According to MACE-MPA-0 (machine-learned potential), a (111) slab of alpha-Li$_2$O (10.7 Å thick film) has a surface energy γ of 0.43 J/m².
According to LDA, a (11$\bar{2}$0) slab of GaAlO$_3$ (gallium aluminum oxide) (R3c) (4.9 Å thick film) has a surface energy γ of 1.96 J/m².
According to PBEsol, a (11$\bar{2}$0) slab of CoNiGeSi$_3$ (R3m) (7.7 Å thick film) (remark: doubtful: it includes the strain energy of another functional's geometry) has a surface energy γ of 1.58 J/m².
According to PBEsol, a (11$\bar{2}$0) slab of Pd$_2$AgSn$_2$ intermetallic (P3m1) (8.9 Å thick film) has a surface energy γ of 0.97 J/m².
At the MACE-MPA-0 (machine-learned potential) level, a (010) slab of ordered Mg$_{0.25}$Zn$_{0.75}$O (Cm) (6.6 Å thick film) shows a surface energy γ of 1.02 J/m².
At the PBEsol level, a (11$\bar{2}$0) slab of ZnGePAs (R3m) (7.8 Å thick film) shows a surface energy γ of 0.71 J/m².
According to LDA, a (11$\bar{2}$0) slab of ordered Ga$_{0.4}$Al$_{0.6}$As (R3m) (4.1 Å thick film) (remark: doubtful: it includes the strain energy of another functional's geometry) has a surface energy γ of 0.71 J/m².
At the EAM (force field) level, the (111) surface of Co3Au (Pm-3m) (6.3 Å film) shows a surface energy γ of 1.59 J/m².
At the PBE level, a (001) slab of monoclinic AgO (8.1 Å thick film) shows a surface energy γ of 0.83 J/m².
According to MACE-MPA-0 (machine-learned potential), a (0001) slab of rhombohedral Bi (3.9 Å thick film) has a surface energy γ of 0.17 J/m². As measured, Bi (phase not stated) has a mean surface energy of 0.5 J/m² (513 K).
At the PBEsol level, a (010) slab of ordered In$_{0.25}$Ga$_{0.75}$As (Cm) (10.2 Å thick film) shows a surface energy γ of 0.54 J/m².
According to LDA, a (110) slab of zinc-blende CdO (3.5 Å thick film) has a surface energy γ of 0.88 J/m². In the lab, CdO (Fm-3m) shows a mean surface energy of 0.5 J/m² (rough surface enthalpy from heat of dissolution of powder, heat of solution calorimetry).